Calculated properties

Compound; Symmetry; System; Method; Remark; Result
AsMgOY; No. 129; -; DFT-PBEsol; doubtful; "relative permittivity εr (electronic contribution, averaged over directions) 8.902; orientationally averaged refractive index in the long-wavelength limit 2.984"
Cs2PoI6; Fm-3m; +1.5% biaxial strain in the (110) plane; DFT (r2SCAN); -; "relative permittivity εr (electronic contribution, averaged over directions) 4.355; orientationally averaged refractive index in the long-wavelength limit 2.087"
Rb2Sb2Si; No. 72; -; DFT-PBEsol; doubtful; "relative permittivity εr (electronic contribution, averaged over directions) 7.992; orientationally averaged refractive index in the long-wavelength limit 2.827"
potassium gold arsenide K5AuAs2; No. 166; -; DFT-PBEsol; doubtful; "relative permittivity εr (electronic contribution, averaged over directions) 6.642; orientationally averaged refractive index in the long-wavelength limit 2.577"
AuAlSiO4; I-4; -; DFT-PBEsol; doubtful; "relative permittivity εr (electronic contribution, averaged over directions) 3.687; orientationally averaged refractive index in the long-wavelength limit 1.920"
barium titanium lead oxide BaTiPb2O6; No. 216; -; EV93; -; "relative permittivity εr (electronic contribution, averaged over directions) 6.487; orientationally averaged refractive index in the long-wavelength limit 2.547; extraordinary minus ordinary refractive index 0.000"
Li-Nb-Rh-Ga compound LiNbRhGa; No. 216; -; DFT-PBEsol; doubtful; "relative permittivity εr (electronic contribution, averaged over directions) 25.98; orientationally averaged refractive index in the long-wavelength limit 5.097"
Cu3BrI2; Imm2; -; DFT-PBEsol; doubtful; "relative permittivity εr (electronic contribution, averaged over directions) 6.669; orientationally averaged refractive index in the long-wavelength limit 2.582"
Sc2YAlN4; Cm; -; DFT-PBEsol; doubtful; "relative permittivity εr (electronic contribution, averaged over directions) 9.931; orientationally averaged refractive index in the long-wavelength limit 3.151"
Al5PAs3Sb; C222; C2 order with 40% unlike pairs; DFT-PBEsol; doubtful; "relative permittivity εr (electronic contribution, averaged over directions) 9.924; orientationally averaged refractive index in the long-wavelength limit 3.150"
thallium zinc iodide TlZnI3; No. 12; -; AK13; -; "relative permittivity εr (electronic contribution, averaged over directions) 4.012; strong-absorption onset (α = 10 μm⁻¹) 4.127 eV; reflectance (589 nm) 12.54 %; index of refraction n for 589 nm light 2.096; optical constant k at λ = 589 nm 0.000; index of refraction n for 193 nm light 1.398"
GePb4Se2Te3; No. 107; -; DFT-PBEsol; doubtful; "relative permittivity εr (electronic contribution, averaged over directions) 31.18; orientationally averaged refractive index in the long-wavelength limit 5.584"